* F-43m BN(110) on I4/mmm BaO2(001): r2SCAN+rVV10 work of separation 0.727 J/m², shortest distance across 2.46 Å, interface dipole 0.838 eV